Computed values

V11Ru (space group Immm), 99Ru Mössbauer spectrum; r2SCAN; isomer shift at Ru nuclei with respect to a metallic Ru absorber 0.27 mm/s; ruthenium nuclear quadrupole coupling e²Qq -0.06 mm/s; Vzz at the Ru nucleus -0.81 ×10²¹ V/m²; EFG asymmetry parameter η at the Ru site 0.67